When a recoiling Ga atom in gallium nitride in P63mc (wurtzite phase, PKA bonded to 4 N, 192 atoms, T = 0 K, launched ~3° off the direction opposite one of its bonds, 67° off the vector to a bonded neighbor and 72° off the c-axis, aimed to miss the Ga atom 4.3 Å ahead by 1.3 Å) is calculated with r2SCAN molecular dynamics, the greatest distance of the primary recoil atom from its original site for an initial kinetic energy of 11.9 eV is 2.18 Å, the greatest distance of the primary recoil atom from its original site for an initial kinetic energy of 14.3 eV is 2.43 Å, the greatest distance of the primary recoil atom from its original site for an initial kinetic energy of 17.2 eV is 2.71 Å, the greatest distance of the primary recoil atom from its original site for an initial kinetic energy of 20.6 eV is 3.00 Å, the greatest distance of the primary recoil atom from its original site for an initial kinetic energy of 22.6 eV is 3.17 Å and the greatest distance of the primary recoil atom from its original site for an initial kinetic energy of 24.8 eV is 4.19 Å.
We ran r2SCAN molecular dynamics on a recoiling Mg atom in magnesium oxide in Fm-3m (coordination 6 O, 184-atom box, 0 K, recoil angle ≈3° to [100] and 3° to a PKA-to-neighbor bond vector, impact parameter b = 0.1 Å for O 2.1 Å ahead) and found that its greatest distance of the primary recoil atom from its original site for an initial kinetic energy of 74 eV is 1.70 Å, its greatest distance of the primary recoil atom from its original site for an initial kinetic energy of 88.7 eV is 1.86 Å, its greatest distance of the primary recoil atom from its original site for an initial kinetic energy of 106 eV is 2.40 Å, its greatest distance of the primary recoil atom from its original site for an initial kinetic energy of 117 eV is 4.47 Å and its greatest distance of the primary recoil atom from its original site for an initial kinetic energy of 128 eV is 5.25 Å.
When a recoiling Al atom in aluminum nitride in P63mc (wurtzite structure, bonded to 4 N, 192-atom cell at 0 K, kicked along [-0.7 1 -0.3 0.12], 50° from pointing at a bonded neighbour, on a line that passes 0.8 Å from the Al atom 3.0 Å ahead) is calculated with r2SCAN molecular dynamics, the greatest distance of the primary recoil atom from its original site for an initial kinetic energy of 35.7 eV is 3.15 Å, the greatest distance of the primary recoil atom from its original site for an initial kinetic energy of 39.1 eV is 4.33 Å and the greatest distance of the primary recoil atom from its original site for an initial kinetic energy of 42.8 eV is 4.00 Å.
We ran r2SCAN molecular dynamics on a recoiling C atom in carbon in Fd-3m (PKA coordinated by 4 C, 184-atom supercell, 0 K, recoil direction [-0.04 -0.73 1], 35° from the direction to a bonded neighbor, impact parameter 0.4 Å with the C atom 2.5 Å ahead) and found that its greatest distance of the primary recoil atom from its original site for an initial kinetic energy of 35.7 eV is 2.21 Å, its greatest distance of the primary recoil atom from its original site for an initial kinetic energy of 42.8 eV is 2.56 Å, its greatest distance of the primary recoil atom from its original site for an initial kinetic energy of 51.4 eV is 2.96 Å, its greatest distance of the primary recoil atom from its original site for an initial kinetic energy of 56.3 eV is 3.15 Å and its greatest distance of the primary recoil atom from its original site for an initial kinetic energy of 61.6 eV is 3.35 Å.
When a recoiling O atom in aluminum oxide (corundum structure, PKA coordinated by 4 Al, 190-atom supercell, T = 0 K, recoil direction about 3° from [0001] and 49° from the direction to a bonded neighbor, impact parameter 0.3 Å with the O atom 4.3 Å ahead) is calculated with r2SCAN molecular dynamics, the greatest distance of the primary recoil atom from its original site for an initial kinetic energy of 11.9 eV is 1.30 Å, the greatest distance of the primary recoil atom from its original site for an initial kinetic energy of 14.3 eV is 1.45 Å, the greatest distance of the primary recoil atom from its original site for an initial kinetic energy of 17.2 eV is 1.63 Å, the greatest distance of the primary recoil atom from its original site for an initial kinetic energy of 20.6 eV is 1.84 Å, the greatest distance of the primary recoil atom from its original site for an initial kinetic energy of 24.8 eV is 2.17 Å and the greatest distance of the primary recoil atom from its original site for an initial kinetic energy of 29.7 eV is 2.69 Å.
We ran r2SCAN molecular dynamics on a recoiling Si atom in Si in Fd-3m (bonded to 4 Si, 144-atom cell at 0 K, kicked along [-0.6 1 -0.49], 18° from pointing at a bonded neighbour, on a line that passes 0.7 Å from the Si atom 2.2 Å ahead) and found that its greatest distance of the primary recoil atom from its original site for an initial kinetic energy of 6.91 eV is 0.84 Å, its greatest distance of the primary recoil atom from its original site for an initial kinetic energy of 8.29 eV is 0.92 Å, its greatest distance of the primary recoil atom from its original site for an initial kinetic energy of 9.95 eV is 1.02 Å, its greatest distance of the primary recoil atom from its original site for an initial kinetic energy of 11.9 eV is 1.16 Å, its greatest distance of the primary recoil atom from its original site for an initial kinetic energy of 13.1 eV is 1.26 Å and its greatest distance of the primary recoil atom from its original site for an initial kinetic energy of 14.3 eV is 1.39 Å.
We ran r2SCAN molecular dynamics on a recoiling Si atom in SiGe in F-43m (coordination 4 Ge, 144-atom box, 0 K, recoil angle ≈3° to [100] and 53° to a PKA-to-neighbor bond vector, impact parameter b = 1.8 Å for Ge 4.2 Å ahead) and found that its greatest distance of the primary recoil atom from its original site for an initial kinetic energy of 20.6 eV is 6.80 Å.
When a recoiling As atom in gallium arsenide in F-43m (coordination 4 Ga, 144-atom box, 0 K, recoil angle ≈3° to [100] and 52° to a PKA-to-neighbor bond vector, impact parameter b = 1.9 Å for Ga 4.3 Å ahead) is calculated with r2SCAN molecular dynamics, the greatest distance of the primary recoil atom from its original site for an initial kinetic energy of 6.91 eV is 1.57 Å, the greatest distance of the primary recoil atom from its original site for an initial kinetic energy of 9.95 eV is 2.60 Å, the greatest distance of the primary recoil atom from its original site for an initial kinetic energy of 11.9 eV is 3.12 Å, the greatest distance of the primary recoil atom from its original site for an initial kinetic energy of 13.1 eV is 5.23 Å and the greatest distance of the primary recoil atom from its original site for an initial kinetic energy of 14.3 eV is 5.39 Å.
We ran r2SCAN molecular dynamics on a recoiling O atom in HfO2 (monoclinic baddeleyite structure, axes a < b < c, β = 99°, bonded to 4 Hf, 192-atom cell at 0 K, kicked about 3° off the line of one of its bonds, towards that neighbour, 3° from pointing at a bonded neighbour, 53° from the c axis, on a line that passes 0.1 Å from the Hf atom 2.1 Å ahead) and found that its greatest distance of the primary recoil atom from its original site for an initial kinetic energy of 11.9 eV is 1.23 Å, its greatest distance of the primary recoil atom from its original site for an initial kinetic energy of 17.2 eV is 1.79 Å, its greatest distance of the primary recoil atom from its original site for an initial kinetic energy of 20.6 eV is 2.17 Å, its greatest distance of the primary recoil atom from its original site for an initial kinetic energy of 24.8 eV is 2.79 Å and its greatest distance of the primary recoil atom from its original site for an initial kinetic energy of 29.7 eV is 3.58 Å.
We ran r2SCAN molecular dynamics on a recoiling Si atom in Si3N4 (β-Si3N4 structure, bonded to 4 N, 182-atom cell at 0 K, kicked about 3° off [-1010], 55° from pointing at a bonded neighbour, on a line that passes 0.9 Å from the N atom 3.2 Å ahead) and found that its greatest distance of the primary recoil atom from its original site for an initial kinetic energy of 35.7 eV is 2.56 Å, its greatest distance of the primary recoil atom from its original site for an initial kinetic energy of 42.8 eV is 2.80 Å, its greatest distance of the primary recoil atom from its original site for an initial kinetic energy of 51.4 eV is 3.28 Å, its greatest distance of the primary recoil atom from its original site for an initial kinetic energy of 61.6 eV is 4.24 Å, its greatest distance of the primary recoil atom from its original site for an initial kinetic energy of 67.5 eV is 4.66 Å and its greatest distance of the primary recoil atom from its original site for an initial kinetic energy of 74 eV is 5.61 Å.